1. Y2Pt4InGa (space group P-3m1): MS0 (remark: doubtful: it includes the strain energy of another functional's geometry) ΔEf -1.06 eV per atom
2. Mg2Cu4SiGeS6Se2 (space group Cm): HSE06 hybrid DFT ΔEf -0.75 eV per atom
3. Zr3Ir2PdAl3 (space group P-62m): r²SCAN+SOC (remark: doubtful: it includes the strain energy of another functional's geometry) ΔEf -0.96 eV per atom
4. Cr6N2AsP (space group I-42m): DFT-LDA (remark: doubtful: it includes the strain energy of another functional's geometry) ΔEf -0.58 eV per atom
5. TiMoGe (space group Pnma): rVV10 (remark: doubtful: it includes the strain energy of another functional's geometry) ΔEf -0.38 eV per atom
6. Au4InSb (space group F-43m): DFT (PBEsol) ΔEf -0.01 eV per atom
7. Be4ZnCd3S2Te6 (space group Fmm2): DFT (PBEsol) ΔEf -0.40 eV per atom
8. Sc5SiSe3S (space group Cm): r2SCAN meta-GGA ΔEf -1.74 eV per atom